r²SCAN with HSE06 band edges run on HfGe2 on AlAs(001) (remark: this method failed a lab check: a barrier's change between two contacts on one III–V crystal; this method failed a lab check: a barrier's change between two nitrides or other such compounds on Si or Ge) finished: n-type Schottky barrier = 0.94 eV, p-type Schottky barrier = 1.05 eV
r²SCAN with HSE06 band edges run on HfPt3 deposited on 6H-SiC (0001) (remark: this method failed its lab check) finished: n-type Schottky barrier = 1.18 eV, p-type Schottky barrier = 1.73 eV
r²SCAN with HSE06 band edges run on NiB deposited on InP (001) (remark: this method failed its lab check) finished: n-type Schottky barrier = 0.30 eV, p-type Schottky barrier = 1.04 eV
r²SCAN with HSE06 band edges run on Ir2P on Ga2AsSb(110) (remark: this method failed its lab check) finished: n-type Schottky barrier = 0.25 eV, p-type Schottky barrier = 0.16 eV
r²SCAN with HSE06 band edges run on Y3Si5 on InAs(001) (remark: this method failed a lab check: a barrier's change between two contacts on one III–V crystal; this method failed a lab check: a barrier's change between two nitrides or other such compounds on Si or Ge) finished: n-type Schottky barrier = -0.56 eV, p-type Schottky barrier = 0.81 eV
r²SCAN with HSE06 band edges run on ScNi deposited on β-Ga2O3 (001) (remark: this method failed its lab check) finished: n-type Schottky barrier = -0.08 eV, p-type Schottky barrier = 4.27 eV
r²SCAN+rVV10 with HSE06 band edges run on Pd (111) bonded to BaO-ended BaSnO3 (001) (cubic perovskite type) finished: n-type Schottky barrier = 0.47 eV
r²SCAN with HSE06 band edges run on LaB6 deposited on 3C-SiC (110) (remark: this method failed its lab check) finished: n-type Schottky barrier = 0.41 eV, p-type Schottky barrier = 1.81 eV
r²SCAN+rVV10 with HSE06 band edges run on Cd(0001) on Li3PO4(110) (lithiophosphate structure) finished: n-type Schottky barrier = 4.66 eV
r²SCAN+rVV10 with HSE06 band edges run on TiAl (101) bonded to YF3 (010) (β-YF3 type) finished: n-type Schottky barrier = 3.04 eV
r²SCAN with HSE06 band edges run on YIr2 deposited on 4H-SiC (0001) (remark: this method failed its lab check) finished: n-type Schottky barrier = 0.32 eV, p-type Schottky barrier = 2.82 eV
r²SCAN with HSE06 band edges run on YIn3 deposited on InP (001) (remark: this method failed its lab check) finished: n-type Schottky barrier = -0.02 eV, p-type Schottky barrier = 1.35 eV